Calculated properties

Task: estimate the r²SCAN result for hexagonal Ba<sub>4</sub>CaAl<sub>5</sub>Sn [P-6m2].
Answer: mean Bader charge on barium atoms 1.06 e, mean Bader charge on calcium atoms 1.33 e, mean Bader charge on aluminum atoms -0.66 e and mean Bader charge on tin atoms -2.27 e

Q: What does r²SCAN give for monoclinic Li<sub>3</sub>Cd<sub>2</sub>RhO<sub>6</sub> [C2/m]?
A: The mean Bader charge on lithium atoms is 0.91 e, the mean Bader charge on cadmium atoms is 1.26 e, the mean Bader charge on rhodium atoms is 1.76 e and the mean Bader charge on oxygen atoms is -1.16 e.

Task: estimate the r²SCAN result for orthorhombic Ta<sub>2</sub>Nb<sub>10</sub>RhAu<sub>3</sub> [Pmmm].
Answer: mean Bader charge on tantalum atoms 0.53 e, mean Bader charge on niobium atoms 0.61 e, mean Bader charge on rhodium atoms -1.71 e and mean Bader charge on gold atoms -1.81 e

Q: What does r²SCAN give for monoclinic Sc<sub>6</sub>GeSi<sub>2</sub>S<sub>3</sub> [C2/m]?
A: The mean Bader charge on scandium atoms is 1.62 e, the mean Bader charge on germanium atoms is -1.75 e, the mean Bader charge on silicon atoms is -1.79 e and the mean Bader charge on sulfur atoms is -1.47 e.